We ran WC on tetragonal La2AuO4 (I4/mmm) and found that its formation enthalpy is -2.65 eV per atom.

We ran PBE on monoclinic ordered Sc0.8Ga0.2N (C2/m) (remark: doubtful: it includes the strain energy of another functional's geometry) and found that its formation enthalpy is -1.49 eV per atom.

When monoclinic Na2CoSnO4 (Pc) is calculated with PBE+U, the formation enthalpy is -1.80 eV per atom.

We ran PBE+U on orthorhombic SrErMn4O7 (Cmc21) and found that its formation enthalpy is -2.48 eV per atom.

When cubic Li2AgSn (Fm-3m) is calculated with PET-OMAD-S (machine-learned potential), the formation enthalpy is -0.32 eV per atom.

We ran r2SCAN+rVV10 on tetragonal Sr4As2O (I4/mmm) (remark: doubtful: it includes the strain energy of another functional's geometry) and found that its formation enthalpy is -1.89 eV per atom.

We ran PET-OMAD-S (machine-learned potential) on SnSiGe2 (P3m1) and found that its formation enthalpy is 0.08 eV per atom.

When rhombohedral Nb2RuNiSi2 (R-3m) is calculated with TPSS (remark: doubtful: it includes the strain energy of another functional's geometry), the formation enthalpy is -0.06 eV per atom.

When tetragonal Sr2TiNbO6 (P4/mmm) is calculated with r2SCAN+rVV10 (remark: doubtful: it includes the strain energy of another functional's geometry), the formation enthalpy is -3.40 eV per atom.

We ran MACE-MPA-0 (machine-learned potential) on trigonal CoCuNi (P3m1) and found that its formation enthalpy is 0.06 eV per atom.

When triclinic HfW3Se8 (P1) is calculated with PBE (remark: doubtful: it includes the strain energy of another functional's geometry), the formation enthalpy is -0.24 eV per atom.

We ran PBEsol on orthorhombic Ni3Ag3Sn2 (Pmm2) and found that its formation enthalpy is 0.02 eV per atom.